{"compound": "TlCo6InO8", "space_group": "I4/m, no. 87", "method": "DFT-r2SCAN", "magnetization M [μB per atom]": 0.00}
{"compound": "Na4SnO4", "space_group": "P-1", "method": "DFT-PBE", "E_form [eV/atom]": -1.57}
{"compound": "ordered Na0.75Li0.25FeS2", "space_group": "P1, no. 1", "method": "DFT-PBE", "cell volume per atom [A^3/atom]": 22.3}
{"compound": "Ta3Nb3Ge2", "space_group": "R32", "method": "DFT-r2SCAN", "DOS near EF (about ±0.2 eV) [states/eV per atom]": 1.141}
{"compound": "W2Ir3Cu3", "space_group": "P-4m2", "system": "at 15 GPa", "method": "DFT-PBE", "DOS near EF (about ±0.2 eV) [states/eV per atom]": 0.867}
{"compound": "TiNb4CN4", "space_group": "C2/m", "system": "+2% uniaxial strain along [100]", "method": "DFT-r2SCAN", "DOS near EF (about ±0.2 eV) [states/eV per atom]": 0.400, "ΔE vs. the undeformed cell [meV per atom]": 4.226, "tension-positive uniaxial stress [GPa]": 6.382}
{"compound": "AgCuPt", "space_group": "P3m1, no. 156", "method": "optB88-vdW", "E_form [eV/atom]": -0.03}
{"compound": "Pb2TiVO6", "space_group": "P4/mmm, no. 123", "method": "DFT-PBEsol", "DOS near EF (about ±0.2 eV) [states/eV per atom]": 0.249, "near-EF spin polarization [%]": 57.12, "largest local magnetic moment (spin contribution) [μB]": 0.582}